Simulation summary

beta-silicon nitride, Pd replacing Si, q = +1, S = 1/2, approximate Cs symmetry | r2SCAN on HSE06 geometries | combined contribution of all nitrogen atoms to the net spin magnetisation 0.63 electrons | combined contribution of all palladium atoms to the net spin magnetisation 0.34 electrons | combined contribution of all silicon atoms to the net spin magnetisation 0.03 electrons
B4 zinc(II) oxide, N-S pair (N_O–S_O), charge state +2, total spin 1/2, approximate point group C1 | r2SCAN on HSE06 geometries | combined contribution of all nitrogen atoms to the net spin magnetisation 0.39 electrons | combined contribution of all oxygen atoms to the net spin magnetisation 0.16 electrons | combined contribution of all sulfur atoms to the net spin magnetisation 0.31 electrons | combined contribution of all zinc atoms to the net spin magnetisation 0.14 electrons